Computed values

Crystal, Symmetry, Theory, Linear dichroism of the N K edge [Mb], Depth of the N K edge's first peak under the conduction band by the Bethe-Salpeter equation [eV]
(NF3)(CF4), Pc, BSE on r2SCAN, 14.24, 10
rhombohedral F7 N1 Si1, "R3m, no. 160", BSE on r2SCAN, 13.92, 9.3
MoNOF7, P-1, BSE on r2SCAN, 25.51, 8.0
ZnAlNOF6, Imma, BSE on r2SCAN, 25.58, 7.4
rhombohedral H1 Li7 N2, "R-3m, no. 166", BSE on r2SCAN, 2.33, -0.4
(H3O)NO3, Pna21, BSE on r2SCAN, 16.11, 7.1